Computed values

the reaction cyclo[CCCHCH(O)CHCH]* → CCHCH(O)CHCHC* on Ru(10-15) was studied in harmonic transition-state theory on RPBE//rev-vdW-DF2, where its 200 °C forward rate constant, log10(k/s⁻¹) equals 4.7, its 300 °C forward rate constant, log10(k/s⁻¹) equals 6.2, its 400 °C forward rate constant, log10(k/s⁻¹) equals 7.3 and its base-10 logarithm of the reverse reaction rate constant in s⁻¹ at 300 °C equals 4.9.